Calculated properties

| Crystal | Space group | Case | Theory | Remark | Result | experimental value |
|---|---|---|---|---|---|---|
| Sr3LaRuZnO8 | Amm2 | -0.8% biaxial strain in the (100) plane | DFT (r2SCAN) | - | a 5.609 angstrom; cell length b 5.503 angstrom; unit-cell parameter c 12.49 angstrom; density 5.997 g/cm^3; avg. NN distance r<sub>NN</sub> 2.104 angstrom; minimum first-shell distance around O 1.918 angstrom | - |
| CuSnSb<sub>2</sub> | I-42d, no. 122 | biaxially strained by -0.75% in the (001) plane | DFT (r2SCAN) | - | a 6.147 angstrom; unit-cell parameter c 12.46 angstrom; density 6.007 g/cm^3; avg. NN distance r<sub>NN</sub> 2.603 angstrom; minimum first-shell distance around Sb 2.522 angstrom; longest Sb–neighbour distance in the first coordination sphere 2.522 angstrom | - |
| Mo3Au5 | Cmmm | at 6 GPa | DFT (r2SCAN) | - | a 8.524 angstrom; cell length b 7.905 angstrom; unit-cell parameter c 3.865 angstrom; density 16.23 g/cm^3; avg. NN distance r<sub>NN</sub> 2.695 angstrom; average distance from the Mo site to its 12 nearest neighbors 2.845 angstrom | - |
| Mn<sub>3</sub>FeB<sub>3</sub>C | Pm, no. 6 | biaxially strained by +0.8% in the (001) plane | DFT-PBEsol | - | a 4.027 angstrom; cell length b 2.909 angstrom; unit-cell parameter c 5.390 angstrom; density 6.972 g/cm^3; avg. NN distance r<sub>NN</sub> 1.933 angstrom; minimum first-shell distance around B 1.731 angstrom | - |
| Ti<sub>2</sub>FePd<sub>9</sub> | P4/mmm, no. 123 | - | DFT-PBEsol | - | a 3.857 angstrom; unit-cell parameter c 11.56 angstrom; density 10.71 g/cm^3; avg. NN distance r<sub>NN</sub> 2.709 angstrom; minimum first-shell distance around Pd 2.694 angstrom; longest Pd–neighbour distance in the first coordination sphere 2.760 angstrom | - |
| Mg<sub>3</sub>Pd<sub>4</sub>Ga<sub>2</sub> | P-3m1, no. 164 | - | DFT (r2SCAN) | - | a 4.376 angstrom; unit-cell parameter c 8.368 angstrom; density 7.635 g/cm^3; avg. NN distance r<sub>NN</sub> 2.668 angstrom; minimum first-shell distance around Mg 2.663 angstrom; longest Mg–neighbour distance in the first coordination sphere 3.281 angstrom | - |
| Pt<sub>2</sub>Sn<sub>3</sub> | P2<sub>1</sub>/m, no. 11 | biaxially strained by +1.5% in the (010) plane | DFT (r2SCAN) | - | a 6.689 angstrom; cell length b 3.861 angstrom; unit-cell parameter c 8.923 angstrom; density 10.78 g/cm^3; avg. NN distance r<sub>NN</sub> 2.687 angstrom; minimum first-shell distance around Pt 2.665 angstrom | - |
| ZrSnSi<sub>2</sub>O<sub>8</sub> | I-4, no. 82 | biaxially strained by +3% in the (001) plane | DFT (r2SCAN) | - | a 4.846 angstrom; unit-cell parameter c 10.33 angstrom; density 5.394 g/cm^3; avg. NN distance r<sub>NN</sub> 1.757 angstrom; minimum first-shell distance around Si 1.668 angstrom; longest Si–neighbour distance in the first coordination sphere 1.673 angstrom | - |
| Mg<sub>3</sub>Zn<sub>4</sub>S<sub>5</sub>Se<sub>2</sub> | R3m, no. 160 | - | DFT (r2SCAN) | - | a 3.934 angstrom; unit-cell parameter c 68.11 angstrom; density 3.562 g/cm^3; avg. NN distance r<sub>NN</sub> 2.388 angstrom | - |
| C<sub>8</sub>H<sub>14</sub>O<sub>4</sub> | P1, no. 1 | biaxially strained by +1% in the (010) plane | rVV10 | - | a 5.641 angstrom; cell length b 6.101 angstrom; unit-cell parameter c 6.569 angstrom; density 1.366 g/cm^3; avg. NN distance r<sub>NN</sub> 1.104 angstrom; minimum first-shell distance around C 1.098 angstrom | - |
| Ag<sub>2</sub>CrO<sub>3</sub> | Pnna, no. 52 | - | PBE+U | - | a 5.758 angstrom; cell length b 5.933 angstrom; unit-cell parameter c 8.876 angstrom | - |
| CBr<sub>3</sub>F<sub>3</sub>Ge | C2/m, no. 12 | at 1 gigapascals | HSE06+D3 | - | a 12.13 angstrom; cell length b 9.249 angstrom; unit-cell parameter c 6.586 angstrom; density 3.429 g/cm^3; avg. NN distance r<sub>NN</sub> 1.770 angstrom; minimum first-shell distance around C 1.339 angstrom | - |
| PdSnTeSe3 | P21 | -2% uniaxial strain along [010] | DFT (r2SCAN) | - | a 6.602 angstrom; cell length b 6.033 angstrom; unit-cell parameter c 7.987 angstrom; density 6.156 g/cm^3; avg. NN distance r<sub>NN</sub> 2.541 angstrom; minimum first-shell distance around Pd 2.435 angstrom | - |
| Ru<sub>2</sub>Co<sub>3</sub>Ni | Pm, no. 6 | - | DFT (r2SCAN) | - | a 6.056 angstrom; cell length b 2.598 angstrom; unit-cell parameter c 9.315 angstrom; density 10.26 g/cm^3; avg. NN distance r<sub>NN</sub> 2.481 angstrom; lattice angle β of the conventional cell 104.8 deg | - |
| In2Al2B3N7 | Imm2 | - | DFT (r2SCAN) | - | a 2.913 angstrom; cell length b 2.922 angstrom; unit-cell parameter c 31.23 angstrom; density 5.173 g/cm^3; avg. NN distance r<sub>NN</sub> 1.783 angstrom | - |
| La3CuN3 | P4/mmm | - | DFT (r2SCAN) | - | a 3.773 angstrom; unit-cell parameter c 8.723 angstrom; density 6.985 g/cm^3; avg. NN distance r<sub>NN</sub> 2.239 angstrom | - |
| Mn<sub>2</sub>Fe<sub>3</sub>Pt<sub>2</sub>Ni<sub>3</sub> | P4/mmm, no. 123 | - | DFT-PBEsol | doubtful | a 2.641 angstrom; unit-cell parameter c 17.45 angstrom; density 11.51 g/cm^3; avg. NN distance r<sub>NN</sub> 2.515 angstrom | - |
| Pt<sub>2</sub>Al<sub>3</sub> | P-3m1, no. 164 | +2% [11-20] uniaxial strain | DFT (r2SCAN) | - | a 4.211 angstrom; unit-cell parameter c 5.165 angstrom; density 9.736 g/cm^3; avg. NN distance r<sub>NN</sub> 2.504 angstrom; minimum first-shell distance around Pt 2.490 angstrom; longest Pt–neighbour distance in the first coordination sphere 3.000 angstrom | unstrained Pt2Al3 (hexagonal, P-3m1): a = 4.209 Å; unstrained Pt2Al3 (phase not stated): density 9.862 g/cm³ (phase stable below 1794 K, X-ray) |
| Ge<sub>5</sub>Si<sub>7</sub>C<sub>4</sub> | Pm, no. 6 | at 15 gigapascals | DFT (r2SCAN) | - | a 6.898 angstrom; cell length b 3.361 angstrom; unit-cell parameter c 10.27 angstrom; density 4.498 g/cm^3; avg. NN distance r<sub>NN</sub> 2.013 angstrom; minimum first-shell distance around Si 1.851 angstrom | - |
| Fr<sub>3</sub>KBr<sub>4</sub> | Cmmm, no. 65 | -1.5% [010] uniaxial strain | hybrid DFT (HSE06) | - | a 10.38 angstrom; cell length b 14.39 angstrom; unit-cell parameter c 5.170 angstrom; density 4.420 g/cm^3; avg. NN distance r<sub>NN</sub> 3.542 angstrom; minimum first-shell distance around K 3.434 angstrom | - |
| rhombohedral sulfur | R-3, no. 148 | - | HSE06+D3 | - | a 10.92 angstrom; unit-cell parameter c 4.537 angstrom; density 2.044 g/cm^3; avg. NN distance r<sub>NN</sub> 2.044 angstrom; minimum first-shell distance around S 2.044 angstrom; longest S–neighbour distance in the first coordination sphere 2.044 angstrom | a = 10.818, c = 4.28 Å (rhombohedral, S6 rings, 298 K, X-ray diffraction), density 2.14 g/cm³ (epsilon rhombohedral (S6 rings)) |
| VMoS<sub>2</sub>Se<sub>2</sub> | R3m, no. 160 | biaxially strained by -1.6% in the (0001) plane | r2SCAN+D3(BJ) | - | a 3.191 angstrom; unit-cell parameter c 37.69 angstrom; density 5.531 g/cm^3; avg. NN distance r<sub>NN</sub> 2.407 angstrom; minimum first-shell distance around S 2.333 angstrom; longest S–neighbour distance in the first coordination sphere 2.394 angstrom | - |
| C<sub>8</sub>H<sub>6</sub>Se<sub>2</sub> | P2<sub>1</sub>/c, no. 14 | at 4 gigapascals | HSE06+D3 | - | a 9.094 angstrom; cell length b 5.326 angstrom; unit-cell parameter c 7.306 angstrom; density 2.650 g/cm^3; avg. NN distance r<sub>NN</sub> 1.210 angstrom; minimum first-shell distance around Se 1.841 angstrom | - |
| MnHg<sub>3</sub>Se<sub>4</sub> | P-43m, no. 215 | ferromagnetic configuration | DFT-PBEsol | - | a 6.043 angstrom; density 7.318 g/cm^3; avg. NN distance r<sub>NN</sub> 2.555 angstrom | - |